Simulation summary

Calculations on rocksalt germanium selenide with GGA-PBEsol yield an isotropic shear modulus μ (Hill approximation) of 50.33 GPa, a VRH-averaged elastic modulus E of 121.0 GPa, a C11 of 190.8 GPa, a C12 of 5.98 GPa and a C44 of 32.70 GPa. With r2SCAN+rVV10, we obtain for hexagonal cesium magnesium chloride (uniaxially strained by -0.75% along [0001]) a me* of 0.37 m₀.